DFT results

CuGaTeS [#9], absolute temperature 600 K | r2SCAN | 50% thermal conductivity accumulation frequency at 100 nm grain size 45 cm⁻¹ | 90% thermal conductivity accumulation frequency at 100 nm grain size 87 cm⁻¹
ZnIn2SnP4 [#121], absolute temperature 300 K | r2SCAN | 50% thermal conductivity accumulation frequency at 100 nm grain size 69 cm⁻¹ | 90% thermal conductivity accumulation frequency at 100 nm grain size 121 cm⁻¹